Calculated properties

Compound	Symmetry	Method	Heat of formation [eV/atom]
PbSe2	Fm-3m	RPA@r2SCAN	0.14